Calculated properties

| compound | space group | case | functional | remark | result |
|---|---|---|---|---|---|
| V6WO12 | R-3 | (11-20) surface, 8.9 Å film | DFT-PBEsol | - | calculated band gap 0.00 eV |
| Ag2ZnSiO4 | Pc | Hg substituting for Zn, 1 in 4 | DFT-PBEsol | - | substitution energy 2.75 eV |
| MnFeB$_2$ | Amm2 | (010) face, 7.2-Å-thick slab | r²SCAN+rVV10 | - | density of states within about 0.2 eV of the Fermi level 0.423 states/eV per atom; spin polarisation near the Fermi level -26.50 %; largest spin moment on one atom 3.333 μB |
| Sc$_5$As$_4$Se | Immm | - | DFT-PBEsol | - | lowest optical phonon at the zone centre (negative if imaginary) 84.83 cm⁻¹ |
| K$_2$NaNbSe$_4$ | I$\bar{4}$2m | (100) face, 8.0-Å-thick slab | DFT-r2SCAN | doubtful: the cells may differ in a second way, such as a distortion that only some of them made, so their differences needn't come from the stated change | ionization potential 5.99 eV |
| Ag$_8$In$_2$Ga | C2/m | - | optB88-vdW | doubtful: it includes the strain energy of another functional's geometry | energy of mixing from Ag8In3 and Ag8Ga3 in the C2/m structure 3.831 meV/atom |
| AlBiO$_4$ | Cmmm | (100) face, 6.5-Å-thick slab | DFT-r2SCAN | - | electron affinity 7.24 eV |
| Nb$_4$SnC$_2$P | P$\bar{6}$m2 | Bi on the Sn site (BiSn), substituted fraction x = 1/4 | PET-MAD-S 1.6 (machine-learned potential) | - | substitution energy 0.76 eV |
| Ca$_2$NiCuSn$_4$ | Amm2 | (110) face, 7.8-Å-thick slab | r²SCAN+rVV10 | doubtful: it includes the strain energy of another functional's geometry | surface energy 0.97 J/m² |
| RbGeF2Cl | P21/m | Br substituting for Cl, 1 in 6 | DFT-HSE06 | doubtful: it includes the strain energy of another functional's geometry | substitution energy 0.37 eV |
| CaAg$_3$In | I4mm | (100) face, 6.2-Å-thick slab | r²SCAN+SOC | - | work function 3.39 eV |
| ScAl$_2$Si$_2$ | P$\bar{3}$m1 | (11$\bar{2}$0) face, 10.3-Å-thick slab | DFT (LDA) | - | work function 4.38 eV |
| Y$_2$CBr$_2$ | R$\bar{3}$m | As on the C site (AsC), substituted fraction x = 1/7 | DFT (LDA) | doubtful: it includes the strain energy of another functional's geometry | substitution energy -1.88 eV |
| TiV2Co9 | P4/mmm | neutral Co vacancy (site 1 of 4), 48-atom cell, from the pure elements | DFT (LDA) | doubtful: it includes the strain energy of another functional's geometry | defect formation energy 2.34 eV |
| ZrSSe | P2/m | atomically thin sheet, 4-layer stack | vdW-DF | - | hole mass (harmonic mean over directions) 0.202 m_e |
| Ca$_2$LaAlN | P4/mmm | neutral Al vacancy (VAl), 30-atom simulation cell, with respect to the elemental phases | DFT-r2SCAN | - | defect formation energy 0.82 eV |